DFT results

r2SCAN ΔSCF on r2SCAN+rVV10 geometries gives a surface Ta atom (bonded to H and 3 N, and to C of the adsorbate; level with the adsorbate-free surface's top heavy atom) beside reacted HCOOH (split into CH2O (on Ta) and O (on Ta)) on bare θ-TaN(0001), ending in Ta (surface coverage 1.12 nm⁻²) (remark: its lab check passed, but had no case like this; the surface is metastable, as it has a lower form; other products may be lower) a tantalum 4f7/2 core-electron binding energy shift (ΔCEBE) from the same level in the substrate of -0.74 eV, a Ta 4f7/2 core-level shift excluding final-state screening, relative to the same line of the substrate of -0.32 eV and a final-state component of the Ta 4f7/2 CLS (referenced to the substrate line) of -0.42 eV.
r2SCAN+rVV10 gives the band of the O-H stretch of hydrogen-bonded OH bonded to Hf and Si (one mode per cell) at the reacting site before the step O-HfCl3* + iPrOH → O-HfCl2(OiPr)* + HCl (earlier: HfCl4 binds at O-H and loses Cl as HCl) on α-cristobalite SiO₂(101) surface with 4.9 single silanol groups per nm² (1.6 nm² per periodic cell) (remark: such values missed their lab check in r2SCAN+rVV10; rough for a hydrogen-bonded group) a Morse estimate of the anharmonic vibrational wave number of 3326 cm-1.